Computed values

compound	symmetry	functional	calculated band gap [eV]
InAl2P3	Imm2	GLLB-SC	2.68